DFT results

Mg at the Σ7 (0001) twist grain boundary in hcp Ru (one solute atom per 1.33 nm²) was studied in DFT (r2SCAN) (remark: not checked against measurements), where its energy change on moving the solute from a substitutional site in bulk Ru to its most stable site on either fracture surface equals -1.80 eV.